{"compound": "ZrTiS6", "space_group": "Pm", "method": "r2SCAN+rVV10", "calculated band gap Eg [eV]": 0.9}
{"compound": "Y₄CuTe₃", "space_group": "Cmmm, no. 65", "method": "r²SCAN", "calculated band gap Eg [eV]": 0.0}
{"compound": "NaTaN2", "space_group": "Cm", "method": "HSE06", "calculated band gap Eg [eV]": 2.4}
{"compound": "monoclinic gallium(III) sulfide", "space_group": "Cc, no. 9", "method": "G0W0 with spin-orbit coupling", "calculated band gap Eg [eV]": 3.4, "lab value": "band gap 3.2 eV"}
{"compound": "Ca₂(O₂)₃", "space_group": "C2/m, no. 12", "method": "r2SCAN+U+rVV10", "calculated band gap Eg [eV]": 0.6}
{"compound": "BaAu₂GeSe₄", "space_group": "C222₁, no. 20", "method": "HSE06", "calculated band gap Eg [eV]": 1.3}
{"compound": "Ca₆ZrO₈", "space_group": "Fm3̄m, no. 225", "system": "start: r²SCAN", "method": "GW (G₀W₀@r2SCAN)", "calculated band gap Eg [eV]": 6.9}
{"compound": "SrHfGeO₅", "space_group": "C2/c, no. 15", "method": "HSE06", "calculated band gap Eg [eV]": 5.4}
{"compound": "Ba₈Bi₄OF₂", "space_group": "I4/mmm, no. 139", "method": "r2SCAN+rVV10", "calculated band gap Eg [eV]": 0.5}
{"compound": "K₈As₂Te", "space_group": "Immm, no. 71", "method": "HSE06", "calculated band gap Eg [eV]": 1.1}
{"compound": "Fe₃P₆O₂₀", "space_group": "C222₁, no. 20", "method": "r2SCAN+U", "calculated band gap Eg [eV]": 0.3}
{"compound": "K₂Te₂ (potassium ditelluride)", "space_group": "P6₃/mmc, no. 194", "method": "r²SCAN", "calculated band gap Eg [eV]": 1.0}